Calculated properties

Compound; Symmetry; Case; experimental value; Theory; Remark; Result
Ru₂Pt₃; R3̄m, No. 166; +1.6% biaxial strain parallel to (0001); -; r2SCAN; -; lowest optical phonon at the zone centre (negative if imaginary) 52.72 cm⁻¹
InGa₄N₂As₃; R3m, No. 160; -; -; PBEsol; -; lowest optical phonon at the zone centre (negative if imaginary) 32.83 cm⁻¹
Pb₂Sn₂Se₂STe; Cm, No. 8; under biaxial strain of +3% in the (001) plane, other dimensions fixed; -; r2SCAN; doubtful: the cells may differ in a second way, such as a distortion that only some of them made, so their differences needn't come from the stated change; lowest optical phonon at the zone centre (negative if imaginary) 21.81 cm⁻¹
Ti₄MoWAl₆; C2/m, No. 12; +0.8% [010] uniaxial strain; -; PET-OMat-S (machine-learned potential); -; lowest optical phonon at the zone centre (negative if imaginary) 112.3 cm⁻¹
TiAuGa; F4̄3m, No. 216; fixed HfAuGa cell; -; WC; -; lowest optical phonon at the zone centre (negative if imaginary) 149.9 cm⁻¹
delta-AuSn; P6₃/mmc, No. 194; -; resistivity = 11.1 μΩ cm (298 K), resistivity = 8 μΩ cm (298 K); PBEsol; -; "lowest optical phonon at the zone centre (negative if imaginary) 53.37 cm⁻¹; resistivity from phonons at 300 K (in the basal plane) 9.818 μΩ cm; resistivity from phonons at 300 K (along c) 13.70 μΩ cm; electron-phonon coupling constant λ 0.486; electrons' mean free path at 300 K 10.56 nm"
Mn₂VO₄; C2/m, No. 12; -; -; MACE-MPA-0 (machine-learned potential); not the ground state; lowest optical phonon at the zone centre (negative if imaginary) 106.6 cm⁻¹
SrBaSSe; R3m; -; -; r2SCAN; -; "lowest optical phonon at the zone centre (negative if imaginary) 84.74 cm⁻¹; mean lattice thermal conductivity at 300 K 4.466 W/(m K); lattice thermal conductivity across the c axis at 300 K 4.527 W/(m K); lattice thermal conductivity along the c axis at 300 K 4.346 W/(m K); mean lattice thermal conductivity at 300 K with a single isotope of each element 4.523 W/(m K)"
BaCuIn; P-6m2; -; -; PBEsol; -; lowest optical phonon at the zone centre (negative if imaginary) 90.38 cm⁻¹
MgSc2InN; P4/mmm; -; -; r2SCAN; -; lowest optical phonon at the zone centre (negative if imaginary) 151.5 cm⁻¹
ordered Cd₀.₂₅Zn₀.₇₅O; Pmm2, No. 25; -; -; PBEsol; -; "lowest optical phonon at the zone centre (negative if imaginary) 64.91 cm⁻¹; mean lattice thermal conductivity at 300 K 14.75 W/(m K); mean lattice thermal conductivity at 300 K with a single isotope of each element 15.63 W/(m K)"
FeCo₃Pd₂; P2/m, No. 10; -; -; PET-OMat-S (machine-learned potential); -; lowest optical phonon at the zone centre (negative if imaginary) 75.66 cm⁻¹